Calculated properties

SiClI* dissociation to SiI* and Cl* on NiSi(010) with mixed Ni/Si termination (indexed with b < a < c); rev-vdW-DF2; d_TS(Cl-Si), breaking bond: 2.71 Å; ν_imag of the transition state (magnitude, slab frozen): 163 cm⁻¹; total net Bader charge of the adsorbed species in the TS geometry: -0.42 e; ΔZPE‡ (forward): -0.02 eV